DFT results

GGA-PBEsol run on CaYCo₂Ga [Imm2, No. 44] finished: θD from the mean sound velocity = 319.0 K
HSEsol run on Sr₂CdZnO₂S₂ [P3m1, No. 156] finished: θD from the mean sound velocity = 316.5 K
GGA-PBEsol run on Zr₂Ag [Cmmm, No. 65] finished: θD from the mean sound velocity = 226.9 K
GGA-PBEsol run on MnCo [Pnma, No. 62] finished: θD from the mean sound velocity = 667.4 K
HSE06 hybrid DFT run on AlB2-type NbB₂ finished: θD from the mean sound velocity = 883.7 K [experimental value: Debye temperature 701 K]
r2SCAN meta-GGA run on Cs5AgAs2 [R-3m] finished: θD from the mean sound velocity = 107.8 K
r2SCAN meta-GGA run on Sr₂TiIrO₆ [C2/m, No. 12], lattice parameters set to Sr₂HfIrO₆ values finished: θD from the mean sound velocity = 477.2 K
r2SCAN meta-GGA run on RbGaBr₆ [P1, No. 1] finished: θD from the mean sound velocity = 85.89 K
GGA-PBEsol run on Si [P4₃2₁2, No. 96] finished: θD from the mean sound velocity = 603.1 K [experimental value: Si (cubic, Fd-3m): Debye temperature 645 K (single crystal)]
GGA-PBEsol run on Ca₂Pt₂Ga [Immm, No. 71] finished: θD from the mean sound velocity = 256.6 K
GGA-PBEsol run on Zr₂CoPtSi₂ [C2/m, No. 12] finished: θD from the mean sound velocity = 476.0 K
GGA-PBEsol run on La3In4Ge2 [C2/m] finished: θD from the mean sound velocity = 251.8 K
PBE0 run on SrO6Br2 [C2/c] finished: θD from the mean sound velocity = 268.3 K
GGA-PBEsol run on BaLiSeF [P4/nmm] finished: θD from the mean sound velocity = 281.3 K
BEEF-vdW run on BiO₂ [C2/c, No. 15] finished: θD from the mean sound velocity = 246.5 K
GGA-PBEsol run on KScTe2 [P63/mmc] finished: θD from the mean sound velocity = 217.2 K
GGA-PBEsol run on MgNiGa [I4mm, No. 107] finished: θD from the mean sound velocity = 382.9 K
HSE06 hybrid DFT run on Rh₆Pt [C2/m, No. 12] finished: θD from the mean sound velocity = 465.9 K
GGA-PBEsol run on Ta₅V₃N₈ [Amm2, No. 38] finished: θD from the mean sound velocity = 652.7 K
GGA-PBEsol run on CdZr3N [Cmcm] finished: θD from the mean sound velocity = 388.7 K
GGA-PBEsol run on Sr₂ZnPBi [P2₁/m, No. 11] finished: θD from the mean sound velocity = 203.1 K
r2SCAN meta-GGA run on Ni₃Ag₃Ga₂ [Pmmm, No. 47] finished: θD from the mean sound velocity = 315.8 K
r2SCAN meta-GGA run on MoC [P6₃/mmc, No. 194], lattice parameters set to MoN values finished: θD from the mean sound velocity = 798.8 K [experimental value: unstrained MoC (phase not stated): Debye temperature 620 K]
HSE06 hybrid DFT run on C49 ZrSi₂ finished: θD from the mean sound velocity = 603.8 K [experimental value: Debye temperature 678 K]